Computed values

We ran r2SCAN ΔSCF on r2SCAN+rVV10 geometries on an N atom (in C10H31N5Ta; bonded to H, 2 C and Ta) of reacted Ta(NMe2)5 (turned into C10H31N5Ta (with H from the slab, on O)) on α-cristobalite SiO2(101) slab with single (Q3) silanols at a coverage of 4.9 nm⁻² (at a coverage of 0.61/nm²) (remark: not checked against measurements; other products may be lower) and found that its core-level N 1s binding-energy shift (relative to N bonded to 2 C and Ta in gaseous Ta(NMe2)5, the mean over its unlike such atoms) is 2.27 eV, its initial-state part of the N 1s shift (relative to N bonded to 2 C and Ta in gaseous Ta(NMe2)5, the mean over its unlike such atoms) is 2.19 eV and its final-state (screening) part of the N 1s shift (relative to N bonded to 2 C and Ta in gaseous Ta(NMe2)5, the mean over its unlike such atoms) is 0.08 eV.